DFT results

1. OH-terminated α-cristobalite SiO2(101) with 4.9 single Si-OH groups per nm², band of the O-H stretch of OH bonded to Si (mixed with the O-H stretch of weakly hydrogen-bonded OH bonded to Si; one mode per cell) at the reacting site after the step O-SiMe3* + AlMe3 → O-AlMe2* + SiMe4 (earlier: SiMe3(NMe2) binds at O-H and loses NMe2 as HNMe2), cell area 1.6 nm²: rev-vdW-DF2 (remark: not checked against measurements; the product may have lower forms) absolute IR intensity A per cell (E-field perpendicular to the surface) 70 km/mol